Relaxed structures from a DFT study of the gas-phase ligand exchange Si(OCH3)4 + Zn(C2H5)2 → Si(CH2CH3)(OCH3)3 + Zn(C2H5)(CH3O)

They can include metastable forms and fragments. Learned potentials proposed many of the starting structures.

The reactants' complex (8 C, 22 H, 4 O, 1 Si and 1 Zn atoms, singlet), relaxed in ωB97X-D3(BJ):
36
pbc="F F F"
C 3.199 0.004 0.456
H 4.207 -0.431 0.521
H 3.203 0.807 -0.297
H 2.929 0.433 1.434
O 2.294 -1.026 0.08
Si 0.707 -1.077 0.395
O -0.213 -0.311 -0.725
C -0.376 -0.805 -2.051
H 0.6 -1.035 -2.507
H -0.872 -0.026 -2.65
H -1.001 -1.711 -2.048
O 0.44 -0.331 1.815
C -0.787 -0.423 2.529
H -0.64 0.027 3.522
H -1.096 -1.474 2.655
H -1.591 0.12 2.007
O 0.229 -2.632 0.361
C 0.922 -3.661 1.053
H 0.435 -4.62 0.822
H 1.977 -3.707 0.738
H 0.886 -3.501 2.144
Zn -1.005 1.894 -0.241
C 0.747 2.767 -0.447
H 1.388 2.434 0.391
H 0.641 3.858 -0.313
C 1.45 2.479 -1.783
H 1.588 1.397 -1.949
H 0.87 2.858 -2.641
H 2.452 2.943 -1.85
C -2.92 1.502 0.016
H -3.497 2.272 -0.53
H -3.172 1.676 1.08
C -3.404 0.108 -0.407
H -3.244 -0.069 -1.485
H -4.481 -0.045 -0.216
H -2.865 -0.696 0.121
